{"formula": "CuIn3P2S2", "sg": "P-4m2", "xc": "LDA", "elastic constant C44 [GPa]": 38.43, "Poisson's ratio (Hill average)": 0.325, "longitudinal speed of sound in a polycrystal [km/s]": 4.812, "transverse speed of sound in a polycrystal [km/s]": 2.452, "elastic Debye temperature [K]": 288.7}
{"formula": "In₄BP₅", "sg": "I-4m2, #119", "xc": "PET-MAD-S 1.6 (machine-learned potential)", "elastic constant C44 [GPa]": 45.48, "Poisson's ratio (Hill average)": 0.292, "Vickers hardness (empirical estimate) [GPa]": 5.587, "longitudinal speed of sound in a polycrystal [km/s]": 5.221, "transverse speed of sound in a polycrystal [km/s]": 2.830, "elastic Debye temperature [K]": 333.2}
{"formula": "BaMg₂P₂O₈", "sg": "R-3, #148", "xc": "PET-OMat-S+D3(BJ) (machine-learned potential)", "elastic constant C44 [GPa]": 52.90, "Poisson's ratio (Hill average)": 0.207, "longitudinal speed of sound in a polycrystal [km/s]": 6.291, "transverse speed of sound in a polycrystal [km/s]": 3.823, "elastic Debye temperature [K]": 546.9}
{"formula": "ScGaAlN₃", "sg": "I4mm, #107", "xc": "PET-OMat-S (machine-learned potential)", "elastic constant C44 [GPa]": 179.7, "Poisson's ratio (Hill average)": 0.224, "longitudinal speed of sound in a polycrystal [km/s]": 8.882, "transverse speed of sound in a polycrystal [km/s]": 5.295, "elastic Debye temperature [K]": 808.7}
{"formula": "CsKHgTe", "sg": "F-43m", "xc": "GGA-PBEsol", "elastic constant C44 [GPa]": 8.45, "Poisson's ratio (Hill average)": 0.307, "longitudinal speed of sound in a polycrystal [km/s]": 2.131, "transverse speed of sound in a polycrystal [km/s]": 1.124, "elastic Debye temperature [K]": 110.5}
{"formula": "TlGaAlP₃", "sg": "P3m1, #156", "xc": "MACE-MPA-0 (machine-learned potential)", "elastic constant C44 [GPa]": 23.39, "Poisson's ratio (Hill average)": 0.332, "longitudinal speed of sound in a polycrystal [km/s]": 4.953, "transverse speed of sound in a polycrystal [km/s]": 2.487, "elastic Debye temperature [K]": 292.4}
{"formula": "BeAl₂SiP₄", "sg": "I-42m, #121", "xc": "PET-OMat-S (machine-learned potential)", "elastic constant C44 [GPa]": 72.06, "Poisson's ratio (Hill average)": 0.227, "longitudinal speed of sound in a polycrystal [km/s]": 8.244, "transverse speed of sound in a polycrystal [km/s]": 4.897, "elastic Debye temperature [K]": 606.4}
{"formula": "Hf₂WCu", "sg": "P4/mmm, #123", "xc": "PET-OMAD-S (machine-learned potential)", "elastic constant C44 [GPa]": 55.84, "Poisson's ratio (Hill average)": 0.359, "longitudinal speed of sound in a polycrystal [km/s]": 3.657, "transverse speed of sound in a polycrystal [km/s]": 1.715, "elastic Debye temperature [K]": 222.2}
{"formula": "Sr3Si5", "sg": "P-62m", "xc": "PET-OMAD-S (machine-learned potential)", "elastic constant C44 [GPa]": 37.47, "Poisson's ratio (Hill average)": 0.206, "longitudinal speed of sound in a polycrystal [km/s]": 5.125, "transverse speed of sound in a polycrystal [km/s]": 3.117, "elastic Debye temperature [K]": 353.4}
{"formula": "InGa3P3Sb", "sg": "P3m1", "xc": "PET-MAD-S 1.6 (machine-learned potential)", "elastic constant C44 [GPa]": 31.48, "Poisson's ratio (Hill average)": 0.264, "Vickers hardness (empirical estimate) [GPa]": 5.586, "longitudinal speed of sound in a polycrystal [km/s]": 4.937, "transverse speed of sound in a polycrystal [km/s]": 2.798, "elastic Debye temperature [K]": 322.6}
{"formula": "Pb₂MgSn₂S₅", "sg": "R-3m, #166", "xc": "PET-OMat-S (machine-learned potential)", "elastic constant C44 [GPa]": 40.09, "Poisson's ratio (Hill average)": 0.294, "longitudinal speed of sound in a polycrystal [km/s]": 3.972, "transverse speed of sound in a polycrystal [km/s]": 2.147, "elastic Debye temperature [K]": 246.1}
{"formula": "Al2Se5", "sg": "I4/m", "xc": "LDA", "elastic constant C44 [GPa]": 21.55, "highest zone-centre vibration of the computed cell [cm⁻¹]": 404.8, "Poisson's ratio (Hill average)": 0.170, "longitudinal speed of sound in a polycrystal [km/s]": 3.733, "transverse speed of sound in a polycrystal [km/s]": 2.355, "elastic Debye temperature [K]": 270.4}
{"formula": "ZrIr₂Ni", "sg": "P4/mmm, #123", "xc": "PET-OMat-S (machine-learned potential)", "elastic constant C44 [GPa]": 145.1, "Poisson's ratio (Hill average)": 0.282, "longitudinal speed of sound in a polycrystal [km/s]": 5.190, "transverse speed of sound in a polycrystal [km/s]": 2.860, "elastic Debye temperature [K]": 385.1}
{"formula": "Sr₂Au", "sg": "I4/mmm, #139", "xc": "SevenNet-l3i5 (machine-learned potential)", "elastic constant C44 [GPa]": 11.64, "Poisson's ratio (Hill average)": 0.278, "longitudinal speed of sound in a polycrystal [km/s]": 2.790, "transverse speed of sound in a polycrystal [km/s]": 1.547, "elastic Debye temperature [K]": 154.5}
{"formula": "LiZn₂GaS₄", "sg": "I-42m, #121", "xc": "SevenNet-l3i5 (machine-learned potential)", "elastic constant C44 [GPa]": 35.50, "Poisson's ratio (Hill average)": 0.307, "longitudinal speed of sound in a polycrystal [km/s]": 5.093, "transverse speed of sound in a polycrystal [km/s]": 2.688, "elastic Debye temperature [K]": 328.4}
{"formula": "YZrAl₆", "sg": "P-6m2, #187", "xc": "PET-OMat-S (machine-learned potential)", "elastic constant C44 [GPa]": 68.60, "Poisson's ratio (Hill average)": 0.267, "longitudinal speed of sound in a polycrystal [km/s]": 6.097, "transverse speed of sound in a polycrystal [km/s]": 3.440, "elastic Debye temperature [K]": 431.5}
{"formula": "ZrPdGe", "sg": "P6₃mc, #186", "xc": "PET-MAD-S 1.6 (machine-learned potential)", "elastic constant C44 [GPa]": 69.86, "Poisson's ratio (Hill average)": 0.324, "longitudinal speed of sound in a polycrystal [km/s]": 5.005, "transverse speed of sound in a polycrystal [km/s]": 2.554, "elastic Debye temperature [K]": 327.2}
{"formula": "Sn₇S₃Se₄", "sg": "R3m, #160", "xc": "GGA-PBEsol", "elastic constant C44 [GPa]": 51.15, "Poisson's ratio (Hill average)": 0.273, "longitudinal speed of sound in a polycrystal [km/s]": 4.110, "transverse speed of sound in a polycrystal [km/s]": 2.297, "elastic Debye temperature [K]": 259.9}
{"formula": "Ga₆P₃AsSb₂", "sg": "P3m1, #156", "xc": "PET-OMAD-S (machine-learned potential)", "elastic constant C44 [GPa]": 31.54, "Poisson's ratio (Hill average)": 0.270, "Vickers hardness (empirical estimate) [GPa]": 5.245, "longitudinal speed of sound in a polycrystal [km/s]": 4.711, "transverse speed of sound in a polycrystal [km/s]": 2.646, "elastic Debye temperature [K]": 307.6}
{"formula": "BaPdNiGa", "sg": "R3m", "xc": "MACE-MPA-0 (machine-learned potential)", "elastic constant C44 [GPa]": 11.52, "Poisson's ratio (Hill average)": 0.326, "longitudinal speed of sound in a polycrystal [km/s]": 3.378, "transverse speed of sound in a polycrystal [km/s]": 1.716, "elastic Debye temperature [K]": 201.0}
{"formula": "Ga₅AlN₂P₄", "sg": "P3m1, #156", "xc": "PET-OMat-S (machine-learned potential)", "elastic constant C44 [GPa]": 46.59, "Poisson's ratio (Hill average)": 0.261, "Vickers hardness (empirical estimate) [GPa]": 7.561, "longitudinal speed of sound in a polycrystal [km/s]": 6.134, "transverse speed of sound in a polycrystal [km/s]": 3.488, "elastic Debye temperature [K]": 442.7}
{"formula": "TaW2Mo2", "sg": "I4/mmm", "xc": "EAM (force field)", "elastic constant C44 [GPa]": 123.5, "Poisson's ratio (Hill average)": 0.304, "longitudinal speed of sound in a polycrystal [km/s]": 5.318, "transverse speed of sound in a polycrystal [km/s]": 2.822, "elastic Debye temperature [K]": 371.4}
{"formula": "Cd2Sc2O5", "sg": "R3m", "xc": "MACE-MPA-0 (machine-learned potential)", "elastic constant C44 [GPa]": 18.57, "Poisson's ratio (Hill average)": 0.391, "longitudinal speed of sound in a polycrystal [km/s]": 5.663, "transverse speed of sound in a polycrystal [km/s]": 2.400, "elastic Debye temperature [K]": 332.7}
{"formula": "Sc₂Ir₃Ga", "sg": "R-3m, #166", "xc": "PET-OMat-S (machine-learned potential)", "elastic constant C44 [GPa]": 52.80, "Poisson's ratio (Hill average)": 0.320, "longitudinal speed of sound in a polycrystal [km/s]": 4.796, "transverse speed of sound in a polycrystal [km/s]": 2.467, "elastic Debye temperature [K]": 321.4}
{"formula": "TiV₂CN₂", "sg": "P3m1, #156", "xc": "PET-OMat-S (machine-learned potential)", "elastic constant C44 [GPa]": 140.8, "Poisson's ratio (Hill average)": 0.239, "longitudinal speed of sound in a polycrystal [km/s]": 9.796, "transverse speed of sound in a polycrystal [km/s]": 5.739, "elastic Debye temperature [K]": 903.9}
{"formula": "VTl₂F₄", "sg": "I4/mmm, #139", "xc": "PET-OMat-S (machine-learned potential)", "elastic constant C44 [GPa]": 1.33, "Poisson's ratio (Hill average)": 0.401}
{"formula": "LaYPd₂Ga₂", "sg": "P-3m1, #164", "xc": "MACE-MPA-0 (machine-learned potential)", "elastic constant C44 [GPa]": 21.83, "Poisson's ratio (Hill average)": 0.353, "longitudinal speed of sound in a polycrystal [km/s]": 3.713, "transverse speed of sound in a polycrystal [km/s]": 1.768, "elastic Debye temperature [K]": 212.6}
{"formula": "Ba2CdH6", "sg": "Fm-3m", "xc": "vdW-DF3-opt2", "elastic constant C44 [GPa]": 26.36, "Poisson's ratio (Hill average)": 0.224, "longitudinal speed of sound in a polycrystal [km/s]": 3.847, "transverse speed of sound in a polycrystal [km/s]": 2.295, "elastic Debye temperature [K]": 307.7}
{"formula": "TiNi₆Cd", "sg": "P4/mmm, #123", "xc": "PET-OMat-S (machine-learned potential)", "elastic constant C44 [GPa]": 93.77, "Poisson's ratio (Hill average)": 0.324, "longitudinal speed of sound in a polycrystal [km/s]": 5.403, "transverse speed of sound in a polycrystal [km/s]": 2.756, "elastic Debye temperature [K]": 398.3}
{"formula": "Y₃Sc₂AlN₆", "sg": "P4/mmm, #123", "xc": "PET-MAD-S 1.6 (machine-learned potential)", "elastic constant C44 [GPa]": 139.9, "Poisson's ratio (Hill average)": 0.174, "longitudinal speed of sound in a polycrystal [km/s]": 8.235, "transverse speed of sound in a polycrystal [km/s]": 5.174, "elastic Debye temperature [K]": 725.1}
{"formula": "Ti₃AgN", "sg": "P6₃/mmc, #194", "xc": "PET-OMat-S (machine-learned potential)", "elastic constant C44 [GPa]": 36.05, "Poisson's ratio (Hill average)": 0.316, "longitudinal speed of sound in a polycrystal [km/s]": 5.852, "transverse speed of sound in a polycrystal [km/s]": 3.038, "elastic Debye temperature [K]": 415.7}
{"formula": "Ga4P2AsSb", "sg": "P3m1", "xc": "PET-OMat-S (machine-learned potential)", "elastic constant C44 [GPa]": 29.83, "Poisson's ratio (Hill average)": 0.260, "Vickers hardness (empirical estimate) [GPa]": 5.137, "longitudinal speed of sound in a polycrystal [km/s]": 4.726, "transverse speed of sound in a polycrystal [km/s]": 2.692, "elastic Debye temperature [K]": 309.9}